Compound & Symmetry & Functional & Band gap Eg including spin-orbit coupling (r2SCAN) [eV] \\
\hline
SrAl2Sb2 & R-3m, #166 & r2SCAN with spin–orbit coupling & 0.10 \\
Rb3ZnBr5 & Pnma & r2SCAN with spin–orbit coupling & 4.26 \\